Simulation summary

Rh(PF3)/RhSi(011) (MnP-type, Si-terminated, axes b < a < c) was studied in rev-vdW-DF2 (remark: this method missed its lab check), where its formation energy taking Rh(s), HF(g), PH3(g) and H2(g) as the reference states equals -2.56 eV.
Ta(CH3NCH2)(N(CH3)2)4 adsorbed on Si-terminated TaSi2(10-12) was studied in optB88-vdW//rev-vdW-DF2 (remark: the same calculation in rev-vdW-DF2 missed its lab check), where its formation energy taking Ta(s), CH4(g), NH3(g) and H2(g) as the reference states equals 6.87 eV.
RuOCp adsorbed on Ru(0001) was studied in RPBE//rev-vdW-DF2 (remark: the same calculation in rev-vdW-DF2 missed its lab check), where its formation energy taking Ru(s), CH4(g), H2O(g) and H2(g) as the reference states equals 6.63 eV.
Within rev-vdW-DF2, atomic oxygen bound to Rh(211) in the presence of 1.7 preadsorbed Cp ligands per nm² (1.78 nm² of surface per periodic cell) (remark: this method missed its lab check on clean surfaces; the search may have missed a lower arrangement of the layer) is found to have a formation energy relative to H2O(g) and H2(g) of 0.02 eV.
oxygen vacancy, amorphous InGaZnO4, 3 K/ps cooling (mean over 5 sites with 2 In + 1 Ga + 1 Zn around the O site, Fermi level at the conduction band minimum, against ½O2) was studied in HSE06 (remark: a learned potential made the glass; not checked against measurements), where its defect formation energy, q = +2 equals 3.43 eV.
CH3C adsorbed on Al-terminated γ-TiAl(110) was studied in rev-vdW-DF2 (remark: this method missed its lab check), where its formation energy relative to CH4(g) and H2(g) equals 1.45 eV.
amorphous In2O3 after uptake of one water molecule (molecular, or dissociative to give two OH) (at a site beside a void where it rests at charge 0 as two hydroxyls, with O bonded to In at 2.20 Å, In at 2.23 Å, and O bonded to In at 2.20 Å, In at 2.35 Å, In at 2.42 Å, Fermi level at the conduction band minimum, against water vapour) was studied in DD-PBE0 (remark: a learned potential made the glass; not checked against measurements, and a related check on crystals missed; without dispersion; one site in one model), where its defect formation energy, q = 0 equals -1.24 eV.
Within HISS, fluorine substituting for oxygen in amorphous indium zinc oxide with In:Zn = 1:3 (site: O, original neighbors: Zn 1.95 Å, Zn 1.99 Å, Zn 2.04 Å, In 2.08 Å, Fermi level: CBM, reference states: ½F2 and ½O2) (remark: a learned potential made the glass; not checked against measurements; one site in one model; may include the glass's own relaxation) is found to have a defect formation energy, q = +1 of -0.58 eV.
Within optB88-vdW//rev-vdW-DF2, Ta((CH3)3CN)(N(CH3)2)2(NH3) adsorbed on N-terminated ε-TaN(10-11) (remark: the same calculation in rev-vdW-DF2 missed its lab check) is found to have a formation energy taking Ta(s), CH4(g), NH3(g) and H2(g) as the reference states of 0.84 eV.
Within RPBE//rev-vdW-DF2, CHCHCC/Mo(111) (remark: the same calculation in rev-vdW-DF2 missed its lab check) is found to have a formation energy relative to CH4(g) and H2(g) of 4.61 eV.
Within HISS, interstitial F in a non-crystalline In-Ga-Zn mixed oxide (In:Ga:Zn = 1:1:2 by moles of metal) (site where it relaxes to a fluoride ion in the -1 charge state, F coordinated to two Zn (2.03, 2.14 Å) and one In (2.20 Å), Fermi level at the CBM, referenced to ½F2) (remark: a learned potential made the glass; not checked against measurements; one site in one model) is found to have a defect formation energy, q = -1 of -4.56 eV.
N(CH3)2 adsorbed on Si-terminated tetragonal MoSi2(112) precovered with 14.5 Si per nm² (1.65 nm² cell) was studied in r2SCAN+rVV10//rev-vdW-DF2 (remark: the same calculation in rev-vdW-DF2 missed its lab check on clean surfaces; the surface itself rearranges; the search may have missed a lower arrangement of the layer), where its energy of formation from CH4(g), NH3(g) and H2(g) equals 0.70 eV.
CH adsorbed on Si-terminated CoSi2(111) precovered with 13.5 Si per nm² (1.12 nm² cell) was studied in RPBE//rev-vdW-DF2 (remark: the same calculation in rev-vdW-DF2 missed its lab check on clean surfaces), where its formation energy relative to CH4(g) and H2(g) equals 1.25 eV and its change in adsorption energy relative to the clean surface (positive = weaker binding) equals -1.06 eV.
adsorbed Hf(NH2)Cl3 on Hf/N-terminated HfN(100) was studied in rev-vdW-DF2 (remark: this method missed its lab check; the program warned about an electronic state), where its formation energy taking Hf(s), HCl(g), NH3(g) and H2(g) as the reference states equals -9.17 eV.
interstitial Cl in a non-crystalline In-Ga-Zn mixed oxide (In:Ga:Zn = 3:2:1 by moles of metal) (averaged over sites, Fermi level at E_C, chemical potential from ½Cl2) was studied in DD-PBE0 (remark: a learned potential made the glass; not checked against measurements), where its defect formation energy, q = -1 equals -0.75 eV.
Within DD-PBE0, interstitial O in amorphous In-Ga-Zn oxide (In:Ga:Zn = 2:1:3) (at a site where it rests at charge 0 as a peroxide ion, with O bonded to Zn at 1.95 Å, Zn at 1.97 Å, Zn at 2.43 Å, and O bonded to Zn at 1.95 Å, In at 2.22 Å, Fermi level at the conduction band minimum, against ½O2) (remark: a learned potential made the glass; not checked against measurements, and a related check on crystals missed; a single hole may be bound too weakly; one site in one model; a lower form of another sort isn't counted) is found to have a defect formation energy, q = -1 of 0.55 eV.